DFT results

PBEsol on HSE06 geometries gives the complex formed by sulfur on the oxygen site and tungsten on the hafnium site in monoclinic hafnium oxide (charge 0, spin 1, on the O site with 3 Hf at a mean 2.08 Å, about C1 symmetry, nucleus: Hf with 6 O at 2.03 to 2.25 Å and 1 S at 2.53 Å, 3.49 Å from the atom with the most spin) (remark: hardly checked against measurements for such a metal; the isotropic part lacks core polarization) an isotropic ¹⁷⁷Hf hyperfine coupling a of 18.0 MHz and an axial ¹⁷⁷Hf hyperfine coupling b (A∥ = a + 2b) of 0.72 MHz.